Calculated properties

[GGA-PBEsol] monoclinic Lu₂C₃N₆ (C2/m, no. 12): electron effective mass = 0.76 electron masses